Simulation summary

When Br5Te2Zr [C2/m] is calculated with r2SCAN+rVV10, the valence-band separation Ev1 − Ev2 is 0.05 eV. When Li2PbCdF8 [Cmmm] is calculated with r2SCAN meta-GGA, the valence-band separation Ev1 − Ev2 is 0.37 eV. When C4H14N12O2 [P2_1/c] is calculated with r2SCAN+rVV10, the valence-band separation Ev1 − Ev2 is 0.00 eV. We ran r2SCAN+rVV10 on Cl6Fr2Pb [Fm-3m] and found that its valence-band separation Ev1 − Ev2 is 0.00 eV. We ran r2SCAN meta-GGA on CsF8ScSn2 [P-1] and found that its valence-band separation Ev1 − Ev2 is 1.13 eV. We ran r2SCAN+rVV10 on Ga2Se4Sn [Cccm] and found that its valence-band separation Ev1 − Ev2 is 0.48 eV. When CaZnAs [C2/m] is calculated with r2SCAN meta-GGA, the valence-band separation Ev1 − Ev2 is 0.73 eV. We ran r2SCAN meta-GGA on B2KO6Sb [Cc] and found that its valence-band separation Ev1 − Ev2 is 0.16 eV. When CaS8SrY4 [R3m] is calculated with r2SCAN+rVV10, the valence-band separation Ev1 − Ev2 is 0.03 eV. We ran r2SCAN+rVV10 on Cs2HfCl4F2 [C2/m] and found that its valence-band separation Ev1 − Ev2 is 0.04 eV. When Cs3Ho2Te6Tm [C2/m] is calculated with r2SCAN+rVV10, the valence-band separation Ev1 − Ev2 is 0.00 eV. We ran r2SCAN+rVV10 on Cl8In2RbTa [P2/m] and found that its valence-band separation Ev1 − Ev2 is 0.71 eV.